Ti4MnSe8 [I-4m2], neutral Ti vacancy, 26-atom cell by GGA-PBEsol → N(E) within ~0.4 eV of EF 0.388 states/eV per atom, spin polarisation near the Fermi level 27.95 %, total magnetic moment per cell 9.749 μB, max. atomic spin moment ms 3.869 μB
GaAl3Ni2Co2Ir4Hf4 [Fmm2] by GGA-PBEsol → N(E) within ~0.4 eV of EF 0.528 states/eV per atom, spin polarisation near the Fermi level 8.70 %, max. atomic spin moment ms 1.008 μB, E_mix (ref. Hf2Ir2CoNiAl2 and Hf2Ir2CoNiGa2, both P-4m2) -1.450 meV atom⁻¹